[r2SCAN+rVV10] Al self-adatom on Al(100): nearest-neighbor Al distance at the lowest-energy site = 2.65 Å, vertical distance above the outermost atom of the clean surface, at the minimum-energy site = 1.60 Å, absolute value of the Hirshfeld-projected spin moment on the adatom, most stable site = 0.23 Bohr magnetons